DFT results

RPBE on r2SCAN geometries predicts that chromium diffusion via vacancies in NbN (P-6m2) (on the Nb sublattice, in a pair with one Nb vacancy) (remark: not checked against measurements) has a solute–vacancy binding enthalpy at 0 K (positive when the pair is bound) of -0.02 eV.
r2SCAN + one-dimensional multiphonon theory with HSE06 coupling gives yttrium at a substitutional site in diamond (C) (spin magnetic moments of 0 and 1 μB in charge states +1 and 0, respectively) (remark: the spin is unsure; may be a broken-symmetry spin state; from an extrapolated curve; other routes probably dominate; such values missed their lab check badly, and real capture can be far faster) a hole trapping cross-section at 300 K, direct multiphonon mechanism, trap charge 0 before capture of 4.8e-21 cm².
r2SCAN+rVV10 + harmonic transition-state theory on rescaled rev-vdW-DF2 geometries and vibrations predicts that inward diffusion of O at the Si-terminated TaSi2(10-12) surface (the most weakly bound atom of an adsorbed layer of 9.8 O atoms/nm² (10 per cell), with the others left on the surface, from its most stable site on the surface to that up to 2.15 Å deep) (remark: not checked against measurements; metastable, as a structure with one of the layer's atoms under the surface lies lower; a whole plane shifted sideways, so it may depend on the slab's size) has a log₁₀[k(200 °C)/s⁻¹] of -12.0, a log₁₀[k(300 °C)/s⁻¹] of -7.6 and a log₁₀[k(400 °C)/s⁻¹] of -4.5.
DD-PBE0 on HSE06 geometries predicts that magnesium incorporated on the boron sublattice in c-BN (charge 0, spin 1/2, about C3v symmetry, nucleus: Mg with 4 N at 1.82 to 1.87 Å, part of the defect, 1.87 Å from the atom with the most spin) has an e²qQ/h for ²⁵Mg of 17.0 MHz and a local spin population from Voronoi analysis of 0.025 electrons.
LDA gives a bilayer of ZrSSe (Se-Zr-S from the bottom) on ZrSSe (S-Zr-Se from the bottom) in AbC BcA stacking (anion positions in capital letters, lowest atomic plane first) (remark: not checked against measurements) a VB edge position relative to E_vac on the upper side of -5.831 eV and an E_C − E_vac,top of -5.486 eV.
RPBE//rev-vdW-DF2 predicts that the reaction H2* + Br* → HBr* + H* on Si/Ti-terminated C54-TiSi2(131) (axes a < b < c) (remark: not checked against measurements) has a reaction energy with each species adsorbed separately of 1.55 eV.
HSE06 on r2SCAN geometries predicts that a Ga atom (bonded to 5 O; 2.15 Å from the defect) at an O vacancy holding one H (charge -1; as H on metal; the missing O was bonded to 1 Ga and 3 Zn; nearest metals Zn at 1.7 Å, Zn at 1.9 Å, Ga at 2.2 Å, Zn at 2.6 Å and Ga at 3.2 Å) in amorphous Ga-Zn oxide (Ga:Zn = 1:1) (remark: such values missed their lab check; a learned potential made the glass; metals trap two of the electrons) has a C_Q (e²qQ/h) of ⁷¹Ga of -4.6 MHz.
ωB97X-D3(BJ) gives the gas-phase addition MoOCl4 + HBr → Mo(OH)BrCl4 a 298 K reaction entropy at 1 bar of -136.1 J/(mol K) and a ΔZPE_rxn of 12.8 kJ mol⁻¹.
HSE gives interstitial oxygen near the interface between amorphous Al2O3 and bixbyite In2O3(001) (0.0 Å into the amorphous Al2O3 from interface 2, bonded to 2 Al + 1 O at charge +2, bonded to 4 In at charge -2) (remark: one site in one model; one charge is only metastable; its depth differs with its charge; this method missed its lab check; includes rebonding) a vertical level above valence band of bixbyite In2O3 (charge -1 to 0) of 0.48 eV, a relaxation energy after the vertical transition from charge -1 to 0 of 2.67 eV and a mass-weighted distortion ΔQ (0/-1) of 17.1 amu^½ Å.
r2SCAN+rVV10 predicts that a 4-atom Pd cluster on Al(111) (lowest flat-lying form) has a closest Pd···Pd contact within the cluster of 2.84 Å, a closest contact with a surface Al atom of 2.39 Å, a μ_spin(cluster), Hirshfeld of 0.0 Bohr magnetons and a cluster–substrate binding energy excluding the relaxation of the detached cluster (positive = bound) of 13.72 eV.
rev-vdW-DF2 gives the reaction Al(CH3)* → Al* + CH3* on Al/Ni-terminated NiAl(110) precovered with 5.3 Al(CH3) per nm² (0.94 nm² cell) (remark: this method missed its lab check on clean surfaces' barriers) an activation barrier relative to the adsorbed reactant of 1.76 eV, a reverse E_a relative to isolated adsorbed products of 0.43 eV and a ΔΔE_TS (covered − clean, each vs. gas phase) of 0.23 eV.
rev-vdW-DF2 gives the reaction SiH3Cl* → SiH3* + Cl* on Ni-terminated δ-Ni2Si(100) (axes b < a < c) precovered with 2.9 CH2CHCH2 per nm² (1.05 nm² cell) (remark: this method missed its lab check on clean surfaces' barriers; the barrier may be too high, as the path starts above the reactants' lowest state; the layer rearranges into a higher form than its reference, and a lower one may exist; the barrier may be too low, as DFT didn't follow the whole path) an energy of the activated complex relative to the reactant in the gas phase of -0.21 eV and a ΔΔE_TS (covered − clean, each vs. gas phase) of 1.02 eV.
HSE predicts that aluminum incorporated on the silicon sublattice neighboring a hydrogen interstitial defect in β-Si3N4 (P63/m) (M_tot = 0 μ_B at q = 0, M_tot = 1 μ_B at q = -1, metastable state at q = -1) (remark: one charge is never the lowest (negative U); from an extrapolated curve; such barriers missed their lab check, and real ones can be far lower) has a classical electron trapping barrier from configuration-coordinate potential energy curves, defect charge 0 before capture of 0.32 eV and a Marcus activation energy for electron capture by the defect in charge state 0 of 0.35 eV.
detailed balance with unit sticking on RPBE//rev-vdW-DF2 predicts that HCHO on N-terminated ε-TaN(10-11) (remark: the same calculation in rev-vdW-DF2 missed its lab check on binding energies) has a log10(k_d/s⁻¹) for desorption at 200 °C of -7.3, a log10(k_d/s⁻¹) for desorption at 300 °C of -3.0 and a log10(k_d/s⁻¹) for desorption at 400 °C of 0.0.
RPBE on rescaled r2SCAN geometries gives F bound to the W vacancy in W2C (P-31m) (F adjacent to 3 W and 1 C) (remark: not checked against measurements) an E_b of interstitial F to the vacancy (no ZPE, E_b > 0 for attraction) of 1.97 eV and a vacancy trap binding energy for the fluorine interstitial (attraction positive, r2SCAN ZPVE included) of 1.95 eV.
r²SCAN gives Ti-segregated Cu(111)/wz-AlN(0001) coincidence interface, Al-terminated (1 solute per 0.72 nm², 13:9 surface unit cell match, twist angle 13.9°, AlN strain -2.2% and -2.2%) (remark: not checked against measurements; an idealized interface, with no sites tried inside the AlN) an energy change on moving the solute from a substitutional site in bulk Cu to the most stable segregation site of -0.32 eV.